Computed values

MgZnCd<sub>2</sub>O<sub>4</sub> in Pm, 2:2 superlattice; MACE-MPA-0 (machine-learned potential); bulk modulus: 100 GPa
ordered NiSe<sub>0.5</sub>S<sub>0.5</sub> in P-3m1, 2:2 superlattice; PET-OMat-S (machine-learned potential); bulk modulus: 118 GPa
Al<sub>4</sub>P<sub>2</sub>AsSb in I-4; PET-OMat-S (machine-learned potential); bulk modulus: 69 GPa
ordered Sr<sub>0.5</sub>Ca<sub>0.5</sub>H<sub>2</sub> in P4/mmm, 1:1 superlattice; PET-OMat-S+D3(BJ) (machine-learned potential); bulk modulus: 40 GPa
beryllium bromide in Ibam; SevenNet-0+D3(BJ) (machine-learned potential); bulk modulus: 17 GPa
CdHgZn<sub>2</sub>Te<sub>4</sub> in P3m1, 1:1 superlattice; Stillinger-Weber (force field); bulk modulus: 48 GPa
Al<sub>3</sub>Ga<sub>3</sub>P<sub>4</sub>As<sub>2</sub> in Cm, 1:1 superlattice; MACE-MPA-0 (machine-learned potential); bulk modulus: 85 GPa
Cs<sub>4</sub>LiAgBi<sub>2</sub> in C2/m, 1:1 superlattice; PET-MAD-S 1.6 (machine-learned potential); bulk modulus: 12 GPa
PdPtAs<sub>4</sub> in P-1, 1:1 superlattice; MACE-MPA-0 (machine-learned potential); bulk modulus: 99 GPa
In<sub>2</sub>Ga<sub>2</sub>P<sub>2</sub>SbAs in P3m1, 1:1 superlattice; PET-MAD-S 1.6 (machine-learned potential); bulk modulus: 58 GPa
Ta<sub>2</sub>HfNbV<sub>2</sub>C<sub>4</sub> in Pm, 1:1 superlattice; MACE-MPA-0 (machine-learned potential); bulk modulus: 251 GPa
MgCdSi2P4 in I-4; MACE-MPA-0 (machine-learned potential); bulk modulus: 81 GPa
Cs4PdPtC4 in P-3m1, 1 + 1 superlattice; PET-MAD-S 1.6 (machine-learned potential); bulk modulus: 34 GPa
MnNi<sub>6</sub>Co in Amm2; SevenNet-l3i5 (machine-learned potential); bulk modulus: 178 GPa
Cu2PdSn in Pmn21; PET-OMat-S (machine-learned potential); bulk modulus: 122 GPa
NiRuSi<sub>4</sub> in P4/nmm, 2:2 superlattice; PET-OMat-S (machine-learned potential); bulk modulus: 161 GPa
ThAg<sub>2</sub> in P6/mmm; r²SCAN; bulk modulus: 90 GPa
Bi<sub>2</sub>FeRuO<sub>6</sub> in R3, 1:1 superlattice; SevenNet-0 (machine-learned potential); bulk modulus: 84 GPa
Co<sub>2</sub>NiPdGeSi<sub>3</sub> in Pm, 1:1 superlattice; SevenNet-0 (machine-learned potential); bulk modulus: 164 GPa
HfSnCl<sub>8</sub> in P2, 1:1 superlattice; PET-OMAD-S+D3(BJ) (machine-learned potential); bulk modulus: 13 GPa
Hg<sub>2</sub>MgZnS<sub>4</sub> in P3m1, 1:1 superlattice; PET-OMat-S (machine-learned potential); bulk modulus: 53 GPa
Al<sub>2</sub>Ga<sub>2</sub>SbAs<sub>3</sub> in P3m1, 2:2 superlattice; PET-MAD-S 1.6 (machine-learned potential); bulk modulus: 63 GPa
Li6O2BrCl in P4/mmm, 1 + 1 superlattice; DFT-LDA; bulk modulus: 59 GPa
NbWAl10 in P321, 2 + 2 superlattice; PET-MAD-S 1.6 (machine-learned potential); bulk modulus: 112 GPa
CdHgZn<sub>2</sub>S<sub>2</sub>Se<sub>2</sub> in P3m1, 1:1 superlattice; PET-OMAD-S (machine-learned potential); bulk modulus: 60 GPa
ordered Zn<sub>0.5</sub>Hg<sub>0.5</sub>S in Pmn2<sub>1</sub>; Stillinger-Weber (force field); bulk modulus: 81 GPa
Ba2AgAuBi2 in P-3m1, 2 + 2 superlattice; PET-OMAD-S (machine-learned potential); bulk modulus: 38 GPa
MnCoPtNi in P4/mmm; PET-OMat-S (machine-learned potential); bulk modulus: 166 GPa
half-Heusler TiNiGe in F-43m; PET-OMat-S (machine-learned potential); bulk modulus: 145 GPa
BaLaSi4 in P6/mmm; PET-OMAD-S (machine-learned potential); bulk modulus: 61 GPa
CoNiSi<sub>2</sub>Ge<sub>2</sub> in P4mm, 1:1 superlattice; PET-OMat-S (machine-learned potential); bulk modulus: 131 GPa
Ta2W2GeSi7 in Pm, 2 + 2 superlattice; SevenNet-l3i5 (machine-learned potential); bulk modulus: 226 GPa